Within r²SCAN, LiMo6S8 [R-3] is found to have a mean imaginary part of the interband dielectric function from 800 to 2500 nm of 9.3.

Within r²SCAN, Mg3Ga2 [#167] is found to have a mean imaginary part of the interband dielectric function from 800 to 2500 nm of 33.

YPtB4 [#139] was studied in r²SCAN, where its mean imaginary part of the interband dielectric function from 800 to 2500 nm equals 26.

Within r²SCAN, La3RuIn3Ge2 [#189] is found to have a mean imaginary part of the interband dielectric function from 800 to 2500 nm of 18.

CaZn2 [#191] was studied in r²SCAN, where its mean imaginary part of the interband dielectric function from 800 to 2500 nm equals 21.

La6InSe5 [#12] was studied in r2SCAN+rVV10, where its mean imaginary part of the interband dielectric function from 800 to 2500 nm equals 15.

YNi2As2 [#129] was studied in r²SCAN, where its mean imaginary part of the interband dielectric function from 800 to 2500 nm equals 36.

Ni5Cu4 [#139] was studied in r²SCAN, where its mean imaginary part of the interband dielectric function from 800 to 2500 nm equals 37.

Ca2Rh2Ge [#15] was studied in r²SCAN, where its mean imaginary part of the interband dielectric function from 800 to 2500 nm equals 28.

Within r²SCAN, FrInPb [#129] is found to have a mean imaginary part of the interband dielectric function from 800 to 2500 nm of 10.

Y3SnTe2 [C2/c] was studied in r2SCAN+rVV10, where its mean imaginary part of the interband dielectric function from 800 to 2500 nm equals 4.3.

Zr4SnC2Te [#187] was studied in r²SCAN, where its mean imaginary part of the interband dielectric function from 800 to 2500 nm equals 30.

Within r²SCAN, Ta4AlGe [#124] is found to have a mean imaginary part of the interband dielectric function from 800 to 2500 nm of 27.

Within r2SCAN+rVV10, Ca7Bi3O2 [#65] is found to have a mean imaginary part of the interband dielectric function from 800 to 2500 nm of 6.6.

Within r²SCAN, Pd2Cu2Ag3 [Cmmm] is found to have a mean imaginary part of the interband dielectric function from 800 to 2500 nm of 24.

Within r²SCAN, Y3RuZn2 [Cmmm] is found to have a mean imaginary part of the interband dielectric function from 800 to 2500 nm of 33.

La3Pt8Bi [#160] was studied in r²SCAN, where its mean imaginary part of the interband dielectric function from 800 to 2500 nm equals 39.

RhAu2Zn2 [#65] was studied in r²SCAN, where its mean imaginary part of the interband dielectric function from 800 to 2500 nm equals 35.

Na2BaCd2Sn2 [R-3m] was studied in r²SCAN, where its mean imaginary part of the interband dielectric function from 800 to 2500 nm equals 12.

Y6GaAl5 [#65] was studied in r²SCAN, where its mean imaginary part of the interband dielectric function from 800 to 2500 nm equals 20.

SrReO2N [Pmma] was studied in r²SCAN, where its mean imaginary part of the interband dielectric function from 800 to 2500 nm equals 3.2.

LaAu2AlSi [#129] was studied in r²SCAN, where its mean imaginary part of the interband dielectric function from 800 to 2500 nm equals 23.

LaIrIn [Pnma] was studied in r²SCAN, where its mean imaginary part of the interband dielectric function from 800 to 2500 nm equals 33.

Within r²SCAN, Hf2Be17 [#194] is found to have a mean imaginary part of the interband dielectric function from 800 to 2500 nm of 30.